1. rhombohedral potassium niobate, Eu substituting for K (Eu_{K}), sublattice concentration 1/9: GGA-PBEsol (remark: doubtful) total magnetization of the cell 6.499 μB, maximum site-projected spin moment 6.595 μB
2. ordered inverse spinel zinc orthotitanate, Sn substituting for Zn (Sn_{Zn}) (6-fold site), sublattice concentration 1/8: GGA-PBEsol (remark: doubtful: the moment doesn't fit the electron count, so bands are partly filled on this k-mesh) total magnetization of the cell 0.772 μB, maximum site-projected spin moment 0.225 μB
3. monoclinic MgO4SiZn [No. 8], Ga substituting for Si (Ga_{Si}) (site 1 of 2), sublattice concentration 1/4: GGA-PBEsol total magnetization of the cell 1 μB, maximum site-projected spin moment 0.372 μB
4. trigonal Al3InN6Sc2 [No. 164], neutral N self-interstitial (N_{i}), calculated in a cell of 48 atoms: SCAN total magnetization of the cell 1 μB, maximum site-projected spin moment 0.232 μB
5. La3NbO7 [Cmcm], Ir substituting for Nb, 1 in 4: r²SCAN total magnetization of the cell 2 μB, maximum site-projected spin moment 0.998 μB
6. tetragonal AsIn4P2Sb [No. 115], Ge substituting for Sb (Ge_{Sb}), sublattice concentration 1/4: r²SCAN (remark: doubtful) total magnetization of the cell 0.333 μB, maximum site-projected spin moment 0.097 μB
7. orthorhombic MgMoO4 (magnesium molybdate) [No. 63], neutral Mg vacancy (V_{Mg}), calculated in a cell of 36 atoms: BEEF-vdW total magnetization of the cell 2 μB, maximum site-projected spin moment 0.439 μB
8. tetragonal Y2WO6 (yttrium oxytungstate) [No. 136], Sr substituting for Y (Sr_{Y}), sublattice concentration 1/8: GGA-PBEsol (remark: doubtful) total magnetization of the cell 0.079 μB, maximum site-projected spin moment 0.008 μB
9. trigonal Pt2Se10Sn2Ti [No. 156], Sb substituting for Pt (Sb_{Pt}) (site 1 of 2), sublattice concentration 1/6: GAM (remark: doubtful) total magnetization of the cell 0.437 μB, maximum site-projected spin moment 0.053 μB
10. monoclinic CdK2S4Sn [No. 5], I substituting for S (I_{S}) (site 2 of 2), dopant: I, 25%: mTASK total magnetization of the cell 1 μB, maximum site-projected spin moment 0.325 μB
11. WMoSe3Te [P-6m2], As substituting for Se (site 2 of 3), 1 in 18: rVV10 (remark: doubtful) total magnetization of the cell 0.232 μB, maximum site-projected spin moment 0.037 μB
12. 2H-tungsten ditelluride [No. 194], Ti substituting for W (Ti_{W}), dopant: Ti, 5.56%: r²SCAN+rVV10 (remark: doubtful: the moment doesn't fit the electron count, so bands are partly filled on this k-mesh) total magnetization of the cell 1 μB, maximum site-projected spin moment 0.181 μB
13. monoclinic O7Rb2Se2 [No. 15], P substituting for O (P_{O}) (site 1 of 4), sublattice concentration 1/28: r²SCAN total magnetization of the cell 1 μB, maximum site-projected spin moment 0.519 μB
14. trigonal AgF6RbSi [No. 149], neutral O in an interstitial position (O_{i}), calculated in a cell of 27 atoms: TASK total magnetization of the cell 2 μB, maximum site-projected spin moment 0.968 μB
15. monoclinic O7Si2VZr [No. 5], neutral O vacancy (Vac_{O}) (site 2 of 4), calculated in a cell of 33 atoms: EV93 total magnetization of the cell 8.999 μB, maximum site-projected spin moment 2.582 μB
16. orthorhombic FeCl4 (iron tetrachloride) [No. 65], neutral Fe vacancy (V_{Fe}), calculated in a cell of 40 atoms: rVV10 total magnetization of the cell 4 μB, maximum site-projected spin moment 2.914 μB